Simulation summary

At the DFT (r2SCAN) level, Mo2WAl intermetallic (P4/mmm) shows a bulk modulus B0 of 235 GPa.

According to MACE-MPA-0 (machine-learned potential), Ga2Al2As3Sb (Cmm2) (+3% axial strain along [010] at fixed cross-section) has a wavenumber of the lowest-lying optical phonon at the Brillouin zone centre (negative if imaginary) of 71.88 cm^-1.

At the DFT (PBEsol) level, CsK4ClI4 (Immm) shows a directionally averaged hole effective mass (harmonic mean) of 1.055 mₑ, an isotropic shear modulus μ (Hill approximation) of 6.10 GPa, a polycrystalline Young's modulus (Hill) of 15.63 GPa, a highest Γ-point phonon frequency of the simulation cell of 124.1 cm^-1, a Cs5ClI4–K5ClI4 mixing energy (Immm endmembers as reference) of 7.446 meV per atom and a VRH Poisson's ratio of 0.282.

At the PBEsol+U level, Ag3VSSe3 (R3m) (remark: doubtful) shows a me* of 2.71 mₑ.

According to DFT (LDA), SnPtS2SeTe (Cm) (remark: doubtful: the gap is so narrow that the bands may be crossed or inverted) has a calculated energy band gap of 0.03 eV.

According to DFT (PBEsol), the cadmium mercury sulfide CdHg2S3 (Cc) has a ΔEf of -0.35 eV atom⁻¹.

According to MACE-MPA-0 (machine-learned potential), the hafnium zirconium nitride HfZr3N (Pm-3m) has an isotropic shear modulus μ (Hill approximation) of 60.32 GPa, a polycrystalline Young's modulus (Hill) of 157.3 GPa, an elastic constant C11 of 191.8 GPa, an elastic constant C12 of 104.4 GPa, an elastic constant C44 of 74.85 GPa and a VRH Poisson's ratio of 0.304.

At the r²SCAN+D3(BJ) level, the hafnium tin telluride HfSn2Te6 (P-3m1) (biaxial ε∥ = -1%, (0001) plane) (remark: without LO-TO splitting) shows a maximum zone-center phonon frequency (no LO-TO splitting) of 195 cm^-1.

According to hybrid DFT (HSE06), the strontium titanium zirconium oxide Sr3Ti2ZrO9 (P-3m1) has a me* of 0.59 mₑ.

At the HISS level, WPt2Co intermetallic (Cmmm) shows a N(E) within ~0.4 eV of EF of 0.279 states/eV per atom, a spin polarisation in the vicinity of the Fermi level of 1.24 % and a largest atomic spin magnetic moment of 2.504 Bohr magnetons.

At the hybrid DFT (HSE06) level, the tantalum silicide Ta2Si (I4/mcm) (uniaxial [100] strain of +2.4%) shows a wavenumber of the lowest-lying optical phonon at the Brillouin zone centre (negative if imaginary) of 113.4 cm^-1.

According to GAM, the cesium rubidium bismuth fluoride CsRb2BiF6 (R3) (biaxial ε∥ = +1%, (0001) plane) has an E_strain of 0.517 meV per atom and a mean in-plane stress σ∥ (positive = tensile) of 0.431 GPa.

At the rev-vdW-DF2 level, 1T-HfS2 (P-3m1) shows a wavenumber of the lowest-lying optical phonon at the Brillouin zone centre (negative if imaginary) of 148.1 cm^-1, an orientation-averaged phonon thermal conductivity at room temperature of 12.39 W/(m K), a basal-plane (⊥ c) lattice thermal conductivity at room temperature of 16.97 W/(m K), a c-axis component of the lattice thermal conductivity tensor at room temperature of 3.240 W/(m K) and an isotropic average of the lattice thermal conductivity tensor at room temperature in the absence of isotopic disorder of 12.48 W/(m K).

According to SevenNet-0 (machine-learned potential), La2CuAgPt4Zn4 (P2/m) has an isotropic shear modulus μ (Hill approximation) of 34.44 GPa, a polycrystalline Young's modulus (Hill) of 94.87 GPa, a highest Γ-point phonon frequency of the simulation cell of 241.6 cm^-1, a LaAgPt2Zn2–LaCuPt2Zn2 mixing energy (Cccm endmembers as reference) of -2.618 meV per atom, a VRH Poisson's ratio of 0.377 and a longitudinal wave velocity of the polycrystalline aggregate of 3.950 km/s.

At the PET-MAD-S 1.6 (machine-learned potential) level, the indium gallium phosphide InGa2P3 (Cmc2_1) (biaxial ε∥ = -2.4%, (100) plane) shows a cell volume per atom of 21.3 Å^3/atom.

According to PET-OMAD-S (machine-learned potential), MgLuYAl intermetallic (F-43m) has a bulk modulus B0 of 57 GPa.